Calculated properties

Formula & Space group & System & Method & Remark & Result \\
\hline
amorphous InGaZnO4 of low density (4.75 g/cm³) & - & Ga atom (bonded to 4 O; 2.82 Å from the defect) at interstitial H (charge -1; as a hydroxyl; nearest metals Ga at 2.3 Å, Zn at 2.5 Å, Ga at 2.7 Å, Ga at 2.8 Å and Zn at 3.0 Å) & HSE06 on r2SCAN geometries & such values missed their lab check; a learned potential made the glass; it may ionize in a larger cell; metals trap two of the electrons, and in HSE06 such forms are almost never as stable as charge +1; includes a lasting rearrangement of the glass & ⁷¹Ga quadrupolar coupling constant C_Q -12.8 MHz \\
Si(100)-(2×1) with one OH and one H per dimer, all OH on the same side of the dimer row & - & reaction O-H* + O-MoO2Cl* → (O)2MoO2* + HCl (later ligand exchange; following O-H* + MoO2Cl2 → O-MoO2Cl* + HCl; the grafted Mo is bonded to one O of the surface), 1.18 nm² cell & transition-state theory on HSE06-D3(BJ)//r2SCAN+rVV10 & r2SCAN+rVV10 missed its lab check on barriers & log10[k(100 °C)/s⁻¹] 1.4; log10[k(200 °C)/s⁻¹] 3.6; log10[k(300 °C)/s⁻¹] 5.0; log10[k(400 °C)/s⁻¹] 6.1 \\
otherwise clean Si(001)-2×1, with its top layer of Ge & - & reaction BH2* → BH* + H* (decomposition of an adsorbed fragment; the group's H moves to a surface Ge atom that is three or more bonds from its site, and its B atom bonds to a surface Ge atom that is bonded to its site) at the two atoms of one dimer (Ge-BH2 and Ge-H), 2.36 nm² cell & r2SCAN+rVV10 & the surface rearranged as it relaxed & interatomic distance of the newly created H-Ge bond in the reaction product 1.54 angstrom; interatomic distance of the newly created B-Ge bond in the reaction product 2.03 angstrom \\
Ge(100)-2×1:H, with a single H on every dimer atom & - & reaction Ge-H* + SiH4 → Ge-SiH3* + H2, 1.28 nm² cell & optB88-vdW//r2SCAN+rVV10 & not checked against measurements; other bonds change too & reaction energy with the products still adsorbed, referenced to the separated reactants -0.42 eV; reaction energy to the fully separated products, referenced to the separated reactants -0.37 eV; ΔE$_{des}$ (gaseous product) 0.05 eV \\
GeLi$_{2}$Zn & P6$_{3}$/mmc & r2SCAN structure & PBEsol + Boltzmann transport with a constant mean free path & not checked against measurements & transverse Lorentz-force magnetoresistance Δρ/ρ (mean over three axes, B × MFP = 100 T nm) 2.5 %; transverse Lorentz-force magnetoresistance Δρ/ρ (mean over three axes, B × MFP = 1000 T nm) 54 %; ordinary (orbital) longitudinal magnetoresistance averaged over three axes at a field–mean-free-path product of 100 T nm 0.20 %; ordinary (orbital) longitudinal magnetoresistance averaged over three axes at a field–mean-free-path product of 1000 T nm 3.5 % \\
polar orthorhombic (Pca21) ZrO2 & - & clamped to the polar phase's (111) plane at -2% biaxial strain, in its own lowest orientation & r2SCAN+rVV10 & - & V per cation 33.11 Å³; mean in-plane stress (tensile positive) -8.4 GPa \\
wurtzite GaN(0001) film sandwiched between two Pd(111) electrodes under short-circuit boundary conditions & - & 8 cation planes thick, fcc Pd strained to fit the film, abrupt single-domain model & RPBE on r2SCAN+rVV10 geometries & not checked against measurements & out-of-plane internal field E$_{int}$ in the film (positive if parallel to the polarization) -1.2 MV/cm \\
beta-silicon nitride & - & complex formed by Hf on the Si site and P on the Si site (Hf$_\text{Si}$–P$_\text{Si}$), charge -3, C1 symmetry & RPBE at r2SCAN's lattice & further local modes may be missing & mean P–N distance (defect P to 2 N neighbours) 1.856 angstrom \\